{"formula": "Hf2TiS3Se3", "sg": "R3", "xc": "PET-OMat-S+D3(BJ) (machine-learned potential)", "single-crystal elastic constant C44 [GPa]": 16.05, "ω_max(Γ) of the simulation cell [1/cm]": 322.0, "VRH Poisson's ratio": 0.222}
{"formula": "ordered Sn₀.₂₅Ge₀.₇₅S₀.₅Se₀.₅", "sg": "R3m, rhombohedral", "xc": "DFT (PBEsol)", "single-crystal elastic constant C44 [GPa]": 39.88, "VRH Poisson's ratio": 0.240, "longitudinal sound velocity v_l (polycrystalline) [km s⁻¹]": 4.105, "v_t (polycrystal) [km s⁻¹]": 2.400, "Debye characteristic temperature from elastic data [K]": 284.2}